Computed values

compound	symmetry	system	functional	remark	work function [eV]	expt.
platinum gallium silicide Pt$_{2}$GaSi	P2$_{1}$/m, monoclinic	(001) slab, 18.7-Å-thick slab	LDA	-	4.41	-
lanthanum platinum germanide LaPt$_{2}$Ge	Pnma, orthorhombic	(100) slab, 3.8-Å-thick slab	HSE06	-	3.57	-
MnAl$_{4}$ intermetallic	I4/m, tetragonal	(110) slab, 4.4-Å-thick slab	TASK	doubtful	4.04	-
GeNb$_{2}$Ni$_{2}$Si	Pmc2$_{1}$, orthorhombic	(010) slab, 14.2-Å-thick slab	r2SCAN+rVV10	-	4.23	-
barium silver oxide Ba$_{2}$AgO$_{4}$	I4/mmm, tetragonal	(001) slab, 6.4-Å-thick slab	optB86b-vdW	-	3.69	-
CeAl intermetallic	-	(110)-oriented film, thickness ≈ 9 Å	rVV10	-	3.06	-
Ga4Te2SeS	-	neutral Ga vacancy (site 7 of 8) in a sheet, 32-atom cell	HSE06	doubtful	5.71	-
Co3Si	Pmmn	(100) surface, 7.9 Å film	HSEsol	doubtful	4.50	-
Sc4BBi2	I4/mmm	(001) surface, 15.0 Å film	r2SCAN+SOC	-	2.93	-
Pd2NiAu	R-3m	(10-10) surface, 4.0 Å film	HSE06	-	4.92	-
Ca$_{2}$Ga$_{3}$Al intermetallic	Cm, monoclinic	(010) slab, 6.7-Å-thick slab	r2SCAN+D3(BJ)	-	3.80	-
S$_{2}$SnTe$_{2}$W	Cm, monoclinic	atomically thin sheet, 3L	LDA	doubtful	5.51	-
TaNiCu intermetallic	P$\bar{6}$m2, hexagonal	(11$\bar{2}$0) slab, 8.3-Å-thick slab	r2SCAN	-	4.77	-
indium vanadium selenide InVSe$_{2}$	P$\bar{6}$m2, hexagonal	(11$\bar{2}$0) slab, 9.8-Å-thick slab	HISS	-	4.94	-
HfNbCoSi2	C2/m	(010) surface, 7.6 Å film	r2SCAN+rVV10	-	4.51	-
Cu$_{2}$Se$_{3}$Si	Cc, monoclinic	(010) slab, 5.8-Å-thick slab	PBEsol	-	5.30	-
Mg$_{4}$Y$_{3}$Cu$_{2}$ intermetallic	-	(001)-oriented film, thickness: approx. 8 Å, indexing: ordered cell, substitution: La for outermost Y	r2SCAN	-	2.83	-
Hf$_{4}$PSi	P4/mcc, tetragonal	(101) slab, 6.0-Å-thick slab	MVS	-	3.26	-
HfZrMoIr intermetallic	F$\bar{4}$3m, cubic	(110) slab, 4.6-Å-thick slab	HSEsol+SOC	-	4.22	-
Sc5Ir4Pd	P4/mmm	(110) surface, 8.9 Å film	BEEF-vdW	-	4.21	-
TiIrGe	P-6m2	(11-20) surface, 4.2 Å film	HSEsol	doubtful	4.63	-
Ca4LaSe5	-	(001) film, about 15 Å thick ({100} on the underlying cubic axes), with Zn for the outermost Ca	r2SCAN	doubtful	5.19	-
orthorhombic copper germanide	-	(001) slab, 4.5-Å-thick slab	PBEsol	-	4.75	Cu3Ge (ε1 (orthorhombic), Pmmn): work function 4.47 eV (film, epitaxial on c-plane sapphire, twinned, average over surface, KPFM)
MgLaSn intermetallic	P4/nmm, tetragonal	(100) slab, 9.2-Å-thick slab	r2SCAN	-	3.41	-
FeCoNi$_{2}$ intermetallic	P$\bar{3}$m1, trigonal	(11$\bar{2}$0) slab, 7.4-Å-thick slab	HSE06	doubtful: the run may have ended in a false, metastable or unconverged electronic or spin state	4.31	-
TiAgIn	P63/mmc	(11-20) surface, 9.3 Å film	PBEsol	-	4.52	-
Pd$_{4}$AuCu intermetallic	-	(110)-oriented film, thickness ≈ 12 Å	optPBE-vdW	-	5.38	-
Mg2Pt4Pd2B	-	(101) film, about 9 Å thick ({111} on the underlying cubic axes), with Ag for the outermost Mg	PBEsol	-	5.26	-
Ba$_{2}$Ag$_{3}$In$_{6}$ intermetallic	P$\bar{6}$2m, hexagonal	(10$\bar{1}$0) slab, 14.9-Å-thick slab	HISS	-	3.01	-
ScAuIn intermetallic	P$\bar{6}$m2, hexagonal	(11$\bar{2}$0) slab, 11.6-Å-thick slab	HSE06	-	4.20	-
NbMo$_{2}$ intermetallic	I4/mmm, tetragonal	(110) slab, 11.2-Å-thick slab	HISS	-	4.53	-
GeSiTa$_{4}$	P4/mcc, tetragonal	(101) slab, 5.9-Å-thick slab	r2SCAN	-	3.93	-